First-principles data

Task: estimate the SCAN+rVV10 result for La2Pd2Si3Ge in Amm2 (remark: doubtful: it includes the strain energy of another functional's geometry).
Answer: formation energy referenced to the Cmcm phases of LaPdGe2 and LaPdSi2 -10.60 meV/atom